Relaxed structures from a DFT study of interstitial Si near the interface of SiO2 on Si(001) (model 3)

They can include metastable forms and reference structures, such as a clean host or a free molecule. Learned potentials proposed many of the starting structures, and made any amorphous part.

A periodic cell (H6O69Si134, charge +2), relaxed in r2SCAN:
209
Lattice="10.8886 0 0 0 10.8886 0 0.5359 0.1607 30.0152" pbc="T T T"
O 8.349 2.687 0.24
O 2.848 8.17 0.151
Si 4.41 4.027 0.635
Si 1.714 7.071 0.624
Si 3.969 9.287 0.625
Si 1.299 1.23 0.691
Si 9.161 9.034 0.73
Si 7.285 1.539 0.771
Si 7.46 7.335 0.751
Si 9.47 3.727 0.868
Si 2.845 5.365 1.842
Si 5.595 8.172 1.935
Si 8.332 5.485 1.95
Si 0.109 8.165 1.958
Si 2.852 10.897 1.951
Si 5.685 2.711 2.055
Si 8.323 10.8 2.068
Si 0.063 2.55 2.184
Si 4.224 6.736 3.246
Si 4.224 1.355 3.324
Si 1.486 4.058 3.301
Si 1.455 9.552 3.319
Si 6.973 4.143 3.372
Si 9.71 6.766 3.359
Si 6.844 9.547 3.384
Si 9.622 1.224 3.512
Si 2.841 8.132 4.601
Si 2.847 2.72 4.669
Si 8.276 2.715 4.726
Si 0.15 5.407 4.71
Si 5.549 5.447 4.698
Si 8.273 8.15 4.661
Si 5.524 10.901 4.744
Si 0.138 10.817 4.8
Si 4.184 4.087 6.045
Si 1.495 6.808 6.028
Si 6.906 6.818 6.042
Si 4.147 9.501 6.029
Si 1.477 1.37 6.058
Si 6.889 1.385 6.078
Si 9.65 4.065 6.064
Si 9.607 9.483 6.084
Si 5.525 2.74 7.416
Si 10.992 2.711 7.425
Si 8.259 5.438 7.382
Si 2.83 5.454 7.405
Si 10.99 8.136 7.399
Si 5.529 8.174 7.394
Si 2.804 10.877 7.395
Si 8.255 10.894 7.412
Si 4.146 1.374 8.735
Si 9.614 6.792 8.739
Si 9.603 1.369 8.784
Si 1.454 4.094 8.755
Si 6.886 4.107 8.76
Si 4.178 6.822 8.774
Si 1.425 9.536 8.754
Si 6.862 9.555 8.756
Si 2.807 2.733 10.107
Si 8.224 2.747 10.125
Si 10.958 5.436 10.094
Si 5.534 5.458 10.134
Si 2.797 8.198 10.109
Si 8.236 8.166 10.06
Si 5.486 10.932 10.097
Si 10.961 10.892 10.13
Si 1.424 6.809 11.423
Si 9.546 9.527 11.435
Si 1.44 1.391 11.467
Si 6.796 1.425 11.466
Si 4.157 4.094 11.482
Si 9.593 4.111 11.475
Si 6.904 6.836 11.466
Si 4.124 9.604 11.469
Si 10.911 8.137 12.747
Si 5.523 8.239 12.75
Si 8.132 10.898 12.736
Si 10.949 2.738 12.799
Si 2.772 5.457 12.791
Si 2.777 0.069 12.88
Si 5.471 2.769 12.922
Si 8.25 5.479 12.854
Si 9.49 1.363 14.028
Si 4.155 6.891 14.051
Si 1.329 9.521 14.069
Si 1.406 4.107 14.164
Si 6.888 4.154 14.245
Si 9.638 6.818 14.221
Si 6.804 9.595 14.178
Si 4.093 1.429 14.341
Si 2.733 8.204 15.363
Si 10.79 10.843 15.356
Si 8.271 2.722 15.512
Si 5.567 5.688 15.478
Si 8.33 8.327 15.459
Si 2.857 3 15.645
Si 10.992 5.45 15.597
Si 5.489 10.931 15.664
O 0.88 1.021 16.123
Si 6.768 7.257 16.735
Si 9.922 3.762 16.832
Si 4.014 4.614 16.771
Si 1.737 6.67 16.791
Si 3.817 9.65 16.815
Si 7.157 1.209 16.921
Si 9.343 9.86 16.894
O 2.177 2.744 17.184
Si 0.679 2.125 17.292
O 2.933 5.706 17.368
O 8.243 10.963 17.444
H 2.926 10.54 17.609
O 4.593 3.804 18.067
H 9.36 4.269 18.13
O 1.203 7.501 18.101
Si 5.419 8.643 18.094
O 6.628 2.064 18.23
O 9.968 9.134 18.244
O 11.214 1.296 18.645
Si 6.864 6.247 18.769
Si 5.86 3.312 18.899
O 6.797 4.662 19.047
Si 10.985 8.161 19.026
O 5.935 9.82 19.106
O 5.518 7.209 19.407
O 10.106 6.907 19.661
Si 10.897 1.555 20.208
Si 8.712 6.448 20.189
O 0.765 8.847 20.312
O 5.45 2.947 20.393
O 9.309 1.413 20.518
O 0.552 3.02 20.559
Si 5.756 10.314 20.653
O 4.591 0.512 20.904
O 0.771 0.443 21.123
Si 5.098 7.408 21.07
O 7.134 10.939 21.14
O 1.923 5.059 21.25
O 3.548 7.113 21.273
Si 4.543 2.073 21.399
O 3.036 2.612 21.388
O 5.429 8.928 21.446
Si 11.147 9.845 21.491
O 9.509 9.86 21.476
Si 8.643 0.358 21.562
Si 1.684 3.487 21.613
O 8.648 5.815 21.633
O 6.085 6.351 21.751
Si 2.631 6.135 22.21
Si 7.316 5.76 22.633
O 5.242 2.238 22.844
O 0.777 9.38 22.93
O 8.684 0.957 23.045
O 7.06 4.225 22.967
O 1.059 3.273 23.076
O 3.66 5.308 23.136
O 1.584 6.938 23.118
Si 6.14 3.17 23.816
O 7.607 6.794 23.811
H 1.558 3.473 23.877
Si 0.742 8.08 23.905
O 10.107 7.577 24.113
Si 8.158 1.026 24.574
O 7.09 2.237 24.704
Si 3.926 5.033 24.707
O 5.202 4.056 24.769
Si 8.785 7.099 24.912
O 7.429 10.508 24.917
O 2.617 4.257 25.261
O 1.389 8.442 25.319
O 4.196 6.45 25.399
O 9.423 1.349 25.511
O 9.027 5.665 25.607
O 5.676 8.628 25.762
H 2.814 10.486 25.759
O 8.256 8.24 25.93
Si 7.09 9.382 26.038
O 0.807 2.613 26.162
Si 2.205 9.327 26.423
Si 4.678 7.56 26.481
Si 2.064 3.519 26.607
Si 10.229 2.124 26.678
O 3.376 8.356 27.014
O 9.424 3.471 27.097
Si 9.091 5.058 27.111
O 3.229 2.589 27.206
O 5.4 4.088 27.44
O 7.026 10.132 27.465
O 1.697 4.685 27.645
O 5.467 6.758 27.644
O 1.183 9.842 27.564
O 5.419 1.376 27.722
O 7.683 5.302 27.838
O 10.254 5.93 27.833
O 10.433 1.058 27.872
Si 4.632 2.762 27.99
Si 6.11 5.362 28.164
Si 6.202 0.183 28.502
Si 0.68 5.444 28.643
Si 11.093 10.64 28.583
O 9.964 9.629 29.158
O 1.477 6.678 29.294
H 7.696 7.28 29.331
O 5.143 10.138 29.292
O 7.249 0.908 29.479
O 4.401 3.062 29.566
H 2.306 2.319 29.671
O 11.039 4.372 29.713
O 5.857 5.245 29.76
O 1.001 0.222 29.902

A periodic cell (H6O69Si134, charge +2), relaxed in r2SCAN:
209
Lattice="10.8886 0 0 0 10.8886 0 0.5359 0.1607 30.0152" pbc="T T T"
O 2.822 8.169 0.152
O 8.33 2.684 0.257
Si 4.401 4.043 0.643
Si 1.684 7.072 0.615
Si 3.94 9.292 0.618
Si 1.272 1.23 0.693
Si 7.444 7.327 0.745
Si 9.136 9.037 0.723
Si 7.259 1.541 0.775
Si 9.453 3.727 0.87
Si 2.832 5.373 1.849
Si 5.579 8.171 1.925
Si 8.316 5.484 1.961
Si 0.089 8.169 1.962
Si 2.828 10.894 1.957
Si 5.669 2.717 2.069
Si 8.308 10.798 2.075
Si 0.057 2.557 2.192
Si 4.218 6.736 3.245
Si 4.213 1.346 3.323
Si 1.484 4.057 3.306
Si 1.445 9.542 3.323
Si 6.968 4.136 3.381
Si 9.704 6.76 3.361
Si 6.835 9.535 3.381
Si 9.618 1.22 3.508
Si 2.84 8.125 4.612
Si 2.844 2.711 4.677
Si 8.276 2.706 4.738
Si 0.15 5.401 4.715
Si 5.546 5.445 4.707
Si 8.268 8.14 4.668
Si 5.521 10.891 4.744
Si 0.134 10.808 4.806
Si 4.188 4.074 6.047
Si 1.499 6.793 6.032
Si 4.155 9.49 6.032
Si 1.48 1.357 6.062
Si 6.891 1.365 6.079
Si 9.658 4.055 6.067
Si 6.911 6.804 6.05
Si 9.607 9.469 6.086
Si 5.534 2.722 7.42
Si 11 2.698 7.431
Si 2.836 5.438 7.413
Si 8.272 5.423 7.393
Si 10.996 8.119 7.405
Si 5.536 8.161 7.403
Si 2.816 10.862 7.402
Si 8.259 10.876 7.42
Si 4.164 1.352 8.743
Si 9.617 1.348 8.783
Si 1.469 4.072 8.764
Si 6.907 4.076 8.759
Si 4.192 6.801 8.776
Si 9.633 6.771 8.752
Si 1.443 9.51 8.752
Si 6.879 9.529 8.767
Si 2.824 2.709 10.117
Si 8.245 2.718 10.137
Si 5.557 5.431 10.123
Si 10.984 5.415 10.112
Si 8.255 8.14 10.078
Si 2.812 8.173 10.116
Si 5.507 10.907 10.107
Si 10.983 10.868 10.122
Si 1.457 6.782 11.446
Si 9.589 9.505 11.436
Si 1.46 1.352 11.468
Si 6.825 1.389 11.48
Si 4.192 4.067 11.473
Si 9.619 4.08 11.481
Si 6.922 6.791 11.467
Si 4.145 9.572 11.472
Si 5.537 8.189 12.741
Si 8.172 10.857 12.746
Si 10.98 2.704 12.807
Si 2.839 5.438 12.803
Si 10.944 8.122 12.762
Si 5.491 2.74 12.916
Si 8.274 5.437 12.86
Si 2.802 10.925 12.886
Si 9.542 1.317 14.048
Si 1.495 4.045 14.146
Si 4.207 6.859 14.103
Si 1.388 9.476 14.097
Si 6.85 9.512 14.147
Si 6.9 4.118 14.246
Si 9.648 6.798 14.213
Si 4.134 1.389 14.333
Si 2.795 8.18 15.425
Si 10.825 10.775 15.374
Si 8.245 2.655 15.523
Si 11.091 5.455 15.51
Si 5.645 5.664 15.526
Si 8.28 8.215 15.498
Si 5.53 10.845 15.574
Si 2.933 2.963 15.673
O 0.9 0.92 16.205
Si 10.034 3.696 16.582
Si 4.093 4.585 16.804
Si 1.785 6.632 16.84
Si 4.021 9.552 16.837
Si 7.14 1.058 16.896
Si 6.876 7.083 16.947
Si 9.357 9.753 16.859
O 2.219 2.696 17.193
Si 0.732 2.072 17.324
O 2.962 5.636 17.375
O 8.283 10.877 17.408
H 3.135 10.469 17.615
H 9.36 4.808 17.741
O 4.713 3.818 18.097
O 6.437 1.76 18.194
O 1.182 7.372 18.168
O 10.002 9.034 18.192
Si 7.984 5.503 18.266
Si 5.443 8.468 18.318
O 11.212 1.349 18.705
Si 5.966 3.162 18.841
O 7.213 4.189 18.753
Si 11.071 8.218 19.079
O 6.021 9.789 19.123
O 4.929 7.445 19.49
O 10.246 7.153 20.03
Si 8.923 6.325 20.18
O 0.938 9.126 20.163
Si 10.927 1.674 20.27
O 5.618 2.985 20.385
O 0.588 3.159 20.521
O 9.341 1.55 20.587
Si 5.803 10.364 20.639
O 4.641 0.597 20.807
O 7.179 0.132 21.117
Si 4.926 7.587 21.114
O 0.813 0.6 21.218
O 3.113 2.75 21.187
O 1.958 5.194 21.244
Si 4.595 2.147 21.316
O 9.595 9.949 21.371
Si 11.232 9.952 21.438
Si 1.774 3.601 21.538
O 5.427 9.066 21.535
Si 8.687 0.408 21.552
O 8.521 5.917 21.643
O 3.421 7.383 21.633
O 5.945 6.477 21.703
Si 2.563 6.217 22.337
Si 7.155 5.88 22.58
O 5.171 2.3 22.817
O 0.808 9.341 22.842
O 6.927 4.335 22.921
O 1.203 3.29 23.008
O 8.731 0.896 23.078
O 3.592 5.306 23.191
O 1.42 6.843 23.277
Si 6.089 3.23 23.772
H 1.687 3.506 23.814
O 7.472 6.846 23.821
Si 0.633 8.115 23.897
O 9.963 7.719 24.073
Si 8.109 1.041 24.56
O 7.09 2.295 24.604
Si 3.89 5.025 24.747
O 5.168 4.052 24.804
Si 8.676 7.166 24.878
O 7.314 10.562 24.922
O 2.588 4.225 25.288
O 1.244 8.537 25.318
O 4.139 6.44 25.453
O 9.331 1.35 25.563
O 9.005 5.749 25.589
H 2.768 10.515 25.746
O 5.569 8.673 25.798
O 8.149 8.278 25.933
Si 6.993 9.424 26.033
O 0.737 2.607 26.181
Si 2.118 9.377 26.404
Si 4.583 7.589 26.506
Si 1.993 3.516 26.62
Si 10.148 2.155 26.695
O 3.257 8.37 27.005
O 9.361 3.527 27.077
Si 9.024 5.116 27.08
O 3.14 2.594 27.276
O 5.287 4.139 27.46
O 6.966 10.167 27.469
O 1.609 4.711 27.62
O 1.129 9.926 27.562
O 5.376 1.422 27.737
O 5.366 6.812 27.699
O 7.591 5.349 27.77
O 10.35 1.119 27.926
O 10.165 5.96 27.876
Si 4.563 2.791 28.011
Si 6.034 5.406 28.157
Si 6.151 0.216 28.502
Si 0.613 5.462 28.637
Si 11.031 10.689 28.59
O 9.922 9.646 29.159
O 1.431 6.682 29.3
H 7.691 7.257 29.327
O 5.091 10.169 29.295
O 7.203 0.92 29.495
O 4.372 3.072 29.6
H 2.29 2.306 29.671
O 11.012 4.378 29.718
O 5.848 5.255 29.766
O 0.934 0.241 29.929

A periodic cell (H6O69Si134), relaxed in r2SCAN:
209
Lattice="10.8886 0 0 0 10.8886 0 0.5359 0.1607 30.0152" pbc="T T T"
O 2.813 8.17 0.151
O 8.315 2.686 0.254
Si 4.397 4.056 0.646
Si 1.674 7.072 0.624
Si 3.93 9.294 0.623
Si 1.267 1.246 0.71
Si 9.134 9.051 0.736
Si 7.247 1.542 0.787
Si 7.44 7.34 0.759
Si 9.434 3.734 0.871
Si 2.822 5.377 1.852
Si 5.568 8.179 1.933
Si 8.306 5.488 1.966
Si 0.082 8.169 1.966
Si 2.818 10.895 1.963
Si 5.659 2.724 2.07
Si 8.296 10.806 2.084
Si 10.925 2.566 2.196
Si 4.204 1.349 3.332
Si 1.473 4.058 3.316
Si 4.208 6.738 3.258
Si 1.436 9.541 3.337
Si 6.959 4.138 3.394
Si 9.694 6.76 3.372
Si 6.825 9.539 3.395
Si 9.609 1.224 3.524
Si 2.827 8.124 4.623
Si 2.832 2.709 4.685
Si 8.264 2.706 4.749
Si 0.138 5.4 4.728
Si 5.533 5.442 4.714
Si 8.255 8.14 4.676
Si 0.123 10.809 4.814
Si 5.508 10.893 4.756
Si 4.142 9.488 6.05
Si 1.473 1.35 6.078
Si 6.88 1.366 6.097
Si 9.647 4.048 6.086
Si 4.176 4.071 6.062
Si 1.487 6.791 6.051
Si 6.898 6.802 6.063
Si 9.597 9.467 6.098
Si 5.52 2.72 7.436
Si 10.99 2.685 7.447
Si 2.823 5.431 7.428
Si 8.255 5.419 7.404
Si 10.98 8.118 7.42
Si 5.522 8.156 7.418
Si 2.803 10.858 7.422
Si 8.248 10.87 7.433
Si 4.153 1.349 8.766
Si 9.607 1.335 8.807
Si 1.458 4.059 8.781
Si 6.892 4.077 8.781
Si 4.176 6.794 8.798
Si 9.615 6.765 8.767
Si 1.426 9.507 8.776
Si 6.866 9.524 8.784
Si 2.814 2.702 10.144
Si 8.236 2.717 10.148
Si 10.962 5.399 10.117
Si 8.235 8.13 10.097
Si 2.789 8.16 10.137
Si 5.501 10.905 10.126
Si 5.539 5.426 10.152
Si 10.965 10.852 10.158
Si 1.444 1.348 11.497
Si 6.831 1.387 11.498
Si 4.177 4.063 11.513
Si 9.606 4.075 11.507
Si 1.429 6.751 11.461
Si 6.906 6.785 11.501
Si 9.568 9.472 11.473
Si 4.133 9.563 11.48
Si 10.974 2.713 12.836
Si 2.8 5.423 12.838
Si 10.897 8.044 12.796
Si 5.516 8.19 12.767
Si 8.177 10.859 12.771
Si 5.509 2.741 12.941
Si 8.258 5.426 12.898
Si 2.785 10.902 12.894
Si 9.536 1.333 14.076
Si 4.168 6.859 14.118
Si 1.355 9.423 14.066
Si 1.445 4.067 14.216
Si 6.83 9.531 14.161
Si 4.134 1.382 14.318
Si 6.897 4.123 14.311
Si 9.606 6.752 14.314
Si 10.818 10.73 15.34
Si 2.74 8.162 15.447
Si 5.621 5.71 15.542
Si 8.203 8.213 15.526
Si 8.276 2.653 15.564
Si 5.497 10.847 15.596
Si 2.955 2.952 15.652
Si 10.994 5.367 15.674
O 1.033 0.698 16.203
Si 10.051 3.542 16.831
Si 4.085 4.59 16.803
Si 3.931 9.591 16.841
Si 9.335 9.752 16.835
Si 7.133 1.072 16.891
Si 1.731 6.602 16.874
Si 6.788 7.131 16.988
O 2.297 2.562 17.155
Si 0.813 1.91 17.252
O 2.925 5.605 17.38
O 8.274 10.884 17.397
H 3.037 10.539 17.559
O 4.712 3.821 18.091
Si 8.136 5.549 18.051
O 6.468 1.803 18.193
O 1.179 7.359 18.212
O 10.061 9.096 18.152
H 9.725 3.706 18.273
Si 5.362 8.505 18.286
O 7.24 4.288 18.612
O 0.444 1.244 18.69
Si 6.039 3.249 18.792
Si 11.051 8.23 19.088
O 6.008 9.809 19.081
O 4.822 7.518 19.486
Si 8.706 6.585 19.992
O 10.159 7.263 20.042
Si 11.009 1.641 20.223
O 0.966 9.135 20.156
O 5.721 3.075 20.357
O 9.416 1.531 20.546
O 0.671 3.127 20.463
Si 5.829 10.397 20.587
O 4.712 0.675 20.755
O 7.232 0.119 21.061
O 3.201 2.825 21.141
Si 4.881 7.651 21.101
O 0.867 0.597 21.235
O 1.971 5.22 21.221
Si 4.685 2.224 21.256
Si 0.388 9.949 21.434
O 9.64 9.957 21.406
Si 8.729 0.416 21.513
Si 1.826 3.615 21.482
O 8.431 5.96 21.455
O 5.401 9.13 21.511
O 5.861 6.527 21.724
O 3.385 7.449 21.67
Si 2.557 6.238 22.324
Si 7.161 5.937 22.47
O 5.231 2.347 22.777
O 0.858 9.337 22.844
O 6.949 4.403 22.9
O 8.717 0.931 23.04
O 1.268 3.276 22.957
O 3.587 5.322 23.177
O 1.413 6.82 23.3
Si 6.127 3.291 23.735
O 7.508 6.89 23.732
H 1.746 3.519 23.756
Si 0.654 8.118 23.892
O 9.983 7.749 24.087
Si 8.113 1.082 24.522
O 7.122 2.356 24.587
Si 3.904 5.046 24.724
O 5.185 4.08 24.782
Si 8.665 7.189 24.828
O 7.303 10.615 24.917
O 2.609 4.247 25.291
O 1.267 8.539 25.318
O 4.145 6.462 25.44
O 9.348 1.366 25.525
O 8.964 5.776 25.569
O 5.557 8.707 25.786
H 2.776 10.526 25.769
O 8.128 8.303 25.886
Si 6.987 9.456 26.007
O 0.751 2.62 26.17
Si 2.123 9.379 26.41
Si 4.591 7.604 26.493
Si 2.007 3.53 26.61
Si 10.155 2.167 26.665
O 9.368 3.543 27.04
O 3.266 8.376 27.015
Si 9.022 5.132 27.051
O 3.148 2.603 27.269
O 5.3 4.143 27.454
O 6.962 10.176 27.459
O 1.616 4.71 27.628
O 1.124 9.923 27.565
O 5.376 1.425 27.741
O 5.387 6.821 27.676
O 7.604 5.348 27.782
O 10.179 5.969 27.834
O 10.347 1.125 27.895
Si 4.57 2.8 28.008
Si 6.042 5.414 28.152
Si 6.148 0.214 28.504
Si 0.606 5.465 28.63
Si 11.027 10.704 28.584
O 9.919 9.669 29.169
O 1.418 6.681 29.305
H 7.69 7.27 29.34
O 5.086 10.166 29.293
O 7.197 0.914 29.502
O 4.377 3.085 29.594
H 2.302 2.335 29.705
O 10.978 4.384 29.7
O 5.837 5.27 29.759
O 0.937 0.274 29.909

A periodic cell (H6O69Si134), relaxed in r2SCAN:
209
Lattice="10.8886 0 0 0 10.8886 0 0.5359 0.1607 30.0152" pbc="T T T"
O 2.826 8.19 0.138
O 8.333 2.7 0.235
Si 4.427 4.097 0.626
Si 1.675 7.096 0.596
Si 3.945 9.312 0.616
Si 1.307 1.291 0.711
Si 9.164 9.097 0.737
Si 7.267 1.555 0.77
Si 9.447 3.771 0.821
Si 7.469 7.379 0.758
Si 2.839 5.404 1.835
Si 5.592 8.21 1.934
Si 2.847 0.033 1.963
Si 8.339 5.518 1.957
Si 0.111 8.203 1.964
Si 5.695 2.764 2.055
Si 8.321 10.84 2.093
Si 0.056 2.617 2.169
Si 4.242 1.383 3.326
Si 1.505 4.086 3.313
Si 4.237 6.761 3.253
Si 1.472 9.567 3.341
Si 7.001 4.164 3.393
Si 9.729 6.788 3.369
Si 6.856 9.564 3.404
Si 9.646 1.266 3.517
Si 2.867 8.152 4.63
Si 2.87 2.738 4.688
Si 0.177 5.432 4.73
Si 5.574 5.469 4.715
Si 8.294 8.165 4.685
Si 5.546 0.04 4.762
Si 8.306 2.739 4.757
Si 0.161 10.846 4.813
Si 1.517 1.377 6.09
Si 6.925 1.396 6.108
Si 4.224 4.096 6.07
Si 9.694 4.078 6.096
Si 1.53 6.816 6.061
Si 6.942 6.823 6.079
Si 4.186 9.518 6.06
Si 9.643 9.494 6.106
Si 8.309 5.443 7.428
Si 2.873 5.458 7.438
Si 0.142 8.145 7.437
Si 5.572 8.187 7.433
Si 2.851 10.886 7.441
Si 8.296 10.899 7.444
Si 0.149 2.716 7.462
Si 5.571 2.751 7.457
Si 4.209 1.375 8.789
Si 9.656 1.36 8.824
Si 1.52 4.081 8.799
Si 6.953 4.099 8.815
Si 4.222 6.825 8.812
Si 9.675 6.786 8.796
Si 1.477 9.532 8.803
Si 6.919 9.556 8.804
Si 11.04 5.421 10.148
Si 8.295 8.163 10.117
Si 2.868 2.721 10.173
Si 8.294 2.725 10.193
Si 5.59 5.463 10.165
Si 2.851 8.195 10.17
Si 5.559 10.936 10.16
Si 11.014 10.882 10.182
Si 1.507 1.353 11.535
Si 4.247 4.085 11.526
Si 9.7 4.072 11.532
Si 1.501 6.787 11.503
Si 6.949 6.835 11.514
Si 9.619 9.509 11.505
Si 4.194 9.601 11.527
Si 6.884 1.397 11.565
Si 8.318 5.447 12.844
Si 10.966 8.102 12.828
Si 5.589 8.254 12.83
Si 11.05 2.694 12.902
Si 2.908 5.458 12.863
Si 8.22 10.85 12.851
Si 5.55 2.772 12.989
Si 2.847 10.927 12.961
Si 9.6 1.293 14.153
Si 1.568 4.089 14.22
Si 4.281 6.888 14.171
Si 1.443 9.425 14.156
Si 6.992 4.172 14.281
Si 9.62 6.787 14.259
Si 6.875 9.553 14.314
Si 4.159 1.441 14.407
Si 11.032 5.392 15.513
Si 2.845 8.131 15.52
Si 10.918 10.716 15.474
Si 8.324 2.702 15.553
Si 5.8 5.776 15.554
Si 8.278 8.163 15.638
Si 5.535 10.957 15.73
Si 3.04 3.059 15.779
O 1.092 0.878 16.161
Si 10.084 3.665 16.759
Si 1.458 6.774 16.847
Si 4.52 4.471 16.859
Si 4.003 9.599 16.905
Si 7.239 1.194 16.995
Si 9.371 9.721 16.953
Si 6.936 7.048 17.229
O 8.31 10.903 17.216
Si 0.8 2.039 17.254
O 2.295 2.704 17.273
O 5.691 3.495 17.52
O 0.519 7.851 17.633
H 3.074 10.456 17.696
H 9.743 4.095 18.126
O 2.102 5.966 18.113
Si 5.403 8.459 18.344
O 7.127 1.775 18.541
O 9.503 9.143 18.505
O 11.179 1.271 18.584
Si 3.316 5.135 18.825
Si 6.534 3.244 18.863
Si 10.403 7.851 18.899
O 9.568 6.455 18.968
O 7.671 4.387 19.084
Si 8.006 5.985 19.151
O 6.057 9.693 19.229
O 4.707 7.438 19.477
Si 10.878 1.201 20.165
O 5.583 3.227 20.16
O 11.15 8.137 20.306
O 9.293 1.056 20.504
O 4.769 0.766 20.63
O 7.702 6.398 20.709
Si 5.677 10.323 20.678
O 0.722 10.756 20.746
O 0.557 2.562 20.793
Si 4.689 2.301 21.141
O 3.152 2.753 21.122
Si 4.509 7.62 21.101
Si 11.002 9.378 21.346
O 7.048 10.707 21.423
O 1.541 4.864 21.516
O 2.998 7.178 21.465
O 4.819 9.174 21.453
O 9.414 9.58 21.628
Si 8.611 10.986 21.629
Si 1.71 3.242 21.682
O 5.499 6.691 21.964
Si 7.001 6.131 22.15
Si 2.34 5.991 22.355
O 5.323 2.475 22.622
O 6.995 4.556 22.56
O 0.867 9.061 22.728
O 8.802 0.808 23.06
O 3.523 5.18 23.101
O 1.453 2.746 23.193
O 7.69 6.955 23.364
Si 6.259 3.456 23.509
O 1.407 6.633 23.503
H 1.925 3.166 23.919
Si 0.693 8.013 23.945
O 10.035 7.699 24.194
O 7.291 2.532 24.335
Si 8.136 1.159 24.478
O 5.373 4.249 24.612
Si 3.979 5.053 24.637
Si 8.598 7.201 24.682
O 7.19 10.8 24.943
O 2.789 4.182 25.323
O 4.144 6.512 25.3
O 1.331 8.618 25.281
O 9.355 1.414 25.509
O 8.737 5.799 25.499
O 8 8.361 25.653
O 5.471 8.799 25.722
H 2.864 10.554 25.845
Si 6.912 9.535 25.926
O 0.79 2.68 26.167
Si 4.578 7.618 26.404
Si 2.162 9.404 26.424
Si 10.184 2.217 26.633
Si 2.072 3.548 26.627
O 9.376 3.59 26.965
Si 8.996 5.171 26.972
O 3.256 8.334 27.011
O 3.154 2.588 27.34
O 5.324 4.133 27.407
O 6.959 10.144 27.434
O 5.427 6.812 27.535
O 1.675 4.764 27.603
O 1.138 9.941 27.56
O 5.42 1.426 27.721
O 10.221 6.01 27.657
O 7.637 5.348 27.823
O 10.379 1.171 27.862
Si 4.61 2.795 28.006
Si 6.053 5.424 28.096
Si 6.178 0.207 28.488
Si 0.601 5.516 28.547
Si 11.056 10.755 28.568
O 9.946 9.734 29.176
O 1.385 6.722 29.284
H 7.718 7.304 29.34
O 5.104 10.181 29.286
O 7.232 0.901 29.489
O 4.459 3.086 29.593
O 10.915 4.44 29.598
H 2.369 2.403 29.743
O 5.796 5.334 29.701
O 0.985 0.341 29.875
